| compound | symmetry | functional | remark | top optical phonon [cm-1] |
|---|---|---|---|---|
| Ba2OsCdC6 | Fm-3m | MACE-MPA-0 (machine-learned potential) | without LO-TO splitting | 699 |